{"formula": "Si(100)-2×1 fully covered by F-Si-Si-F dimers", "case": "one impact of a neutral 25 eV Kr atom, normal incidence, impact parameter 1.31 Å to Si (2.5 Å below the top) and 0.63 Å to another Si (3.9 Å below the top), slab at 0 K, depths below the host's highest atom, negative above it", "xc": "r²SCAN molecular dynamics", "remark": "one trajectory, not a mean", "distance of the incident particle from the nearest target atom 1.3 fs into the simulation [Å]": 3.37, "distance of the incident particle from the nearest target atom 9.8 fs into the simulation [Å]": 2.89, "distance of the incident particle from the nearest target atom 18.4 fs into the simulation [Å]": 2.50, "distance of the incident particle from the nearest target atom 27.2 fs into the simulation [Å]": 2.28, "distance of the incident particle from the nearest target atom 36.1 fs into the simulation [Å]": 2.34, "distance of the incident particle from the nearest target atom 45.1 fs into the simulation [Å]": 2.63}
{"formula": "rearranged form of amorphous SiO2 with F", "case": "one impact of a neutral 25 eV Kr atom, incident along the normal, on a line that passes 0.56 Å from F 1.4 Å below the top and 0.92 Å from Si 2.3 Å below the top, slab at 0 K, depths below the host's highest atom, negative above it", "xc": "r²SCAN molecular dynamics", "remark": "one trajectory, not a mean; a learned potential made the glass", "distance of the incident particle from the nearest target atom 78.2 fs into the simulation [Å]": 2.40, "distance of the incident particle from the nearest target atom 144.3 fs into the simulation [Å]": 2.40, "distance of the incident particle from the nearest target atom 257.7 fs into the simulation [Å]": 2.94, "distance of the incident particle from the nearest target atom 350.1 fs into the simulation [Å]": 3.43, "distance of the incident particle from the nearest target atom 410.1 fs into the simulation [Å]": 3.58}